Computed values

| compound | symmetry | method | result |
|---|---|---|---|
| NaSb3F10 | P63 | DFT (r2SCAN) | mean Na Bader volume 8.5 Å³; mean Sb Bader volume 19.2 Å³; mean F Bader volume 15.3 Å³ |
| rhombohedral Pt2Pr3 | #148 | DFT (r2SCAN) | mean Pr Bader volume 24.1 Å³; mean Pt Bader volume 31.9 Å³ |
| Pd6In5Sn | Cmmm | DFT (r2SCAN) | mean Pd Bader volume 18.5 Å³; mean In Bader volume 16.5 Å³; mean Sn Bader volume 17.9 Å³ |
| monoclinic Al11CoMg17 | #8 | DFT (r2SCAN) | mean Mg Bader volume 8.0 Å³; mean Co Bader volume 40.4 Å³; mean Al Bader volume 34.7 Å³ |
| orthorhombic TlRb3Te4 | #71 | r2SCAN+rVV10 | mean Rb Bader volume 31.6 Å³; mean Tl Bader volume 38.7 Å³; mean Te Bader volume 54.1 Å³ |
| tetragonal Ag3Cs4F10 | #139 | DFT (r2SCAN) | mean Cs Bader volume 32.6 Å³; mean Ag Bader volume 14.4 Å³; mean F Bader volume 14.3 Å³ |
| tetragonal Ru3V2Ti | #123 | DFT (r2SCAN) | mean Ti Bader volume 8.9 Å³; mean V Bader volume 9.4 Å³; mean Ru Bader volume 18.2 Å³ |
| cubic RuMnZr2 | #225 | DFT (r2SCAN) | mean Zr Bader volume 14.7 Å³; mean Mn Bader volume 17.2 Å³; mean Ru Bader volume 24.7 Å³ |
| hexagonal Zn2Sc | #189 | DFT (r2SCAN) | mean Sc Bader volume 11.9 Å³; mean Zn Bader volume 19.5 Å³ |
| orthorhombic Sc2Se2S | #71 | DFT (r2SCAN) | mean Sc Bader volume 10.5 Å³; mean Se Bader volume 32.2 Å³; mean S Bader volume 30.5 Å³ |
| orthorhombic Au2Ti5Si2 | #64 | DFT (r2SCAN) | mean Ti Bader volume 10.8 Å³; mean Au Bader volume 26.6 Å³; mean Si Bader volume 20.3 Å³ |
| IrPtZn2 | P4/mmm | DFT (r2SCAN) | mean Ir Bader volume 18.0 Å³; mean Pt Bader volume 17.8 Å³; mean Zn Bader volume 9.7 Å³ |
| hexagonal Ni6CaGe4 | #187 | DFT (r2SCAN) | mean Ca Bader volume 12.2 Å³; mean Ni Bader volume 12.5 Å³; mean Ge Bader volume 15.3 Å³ |
| trigonal Au2SbTe2 | #164 | r2SCAN+rVV10 | mean Au Bader volume 22.5 Å³; mean Sb Bader volume 22.1 Å³; mean Te Bader volume 30.0 Å³ |
| LaRh6As4 | P-6m2 | DFT (r2SCAN) | mean La Bader volume 19.3 Å³; mean Rh Bader volume 15.9 Å³; mean As Bader volume 15.1 Å³ |
| BaMg5Al2 | Immm | DFT (r2SCAN) | mean Ba Bader volume 31.4 Å³; mean Mg Bader volume 13.4 Å³; mean Al Bader volume 55.7 Å³ |
| tetragonal GaIn4Mg4 | #139 | DFT (r2SCAN) | mean Mg Bader volume 12.1 Å³; mean In Bader volume 32.3 Å³; mean Ga Bader volume 25.9 Å³ |
| RbKNpBr6 | P-31c | r2SCAN+U | mean Rb Bader volume 30.5 Å³; mean K Bader volume 22.8 Å³; mean Np Bader volume 19.6 Å³; mean Br Bader volume 44.8 Å³ |
| LiBa4Y2Cu5O14 | Fmm2 | DFT (r2SCAN) | mean Li Bader volume 3.0 Å³; mean Ba Bader volume 21.8 Å³; mean Y Bader volume 11.9 Å³; mean Cu Bader volume 10.5 Å³; mean O Bader volume 12.6 Å³ |
| orthorhombic VCrMgO4 | #74 | r2SCAN+U | mean Mg Bader volume 5.2 Å³; mean Cr Bader volume 7.7 Å³; mean V Bader volume 7.8 Å³; mean O Bader volume 13.3 Å³ |
| monoclinic Co5KS8 | #12 | DFT (r2SCAN) | mean K Bader volume 20.0 Å³; mean Co Bader volume 9.1 Å³; mean S Bader volume 20.0 Å³ |
| monoclinic Tb2NdRb3S6 | #12 | r2SCAN+rVV10 | mean Rb Bader volume 27.4 Å³; mean Nd Bader volume 19.1 Å³; mean Tb Bader volume 16.4 Å³; mean S Bader volume 33.2 Å³ |
| YPd2Au3 | Imm2 | DFT (r2SCAN) | mean Y Bader volume 14.7 Å³; mean Pd Bader volume 17.3 Å³; mean Au Bader volume 20.4 Å³ |
| LiSb2F7 | Pnma | r2SCAN+rVV10 | mean Li Bader volume 3.0 Å³; mean Sb Bader volume 18.2 Å³; mean F Bader volume 14.5 Å³ |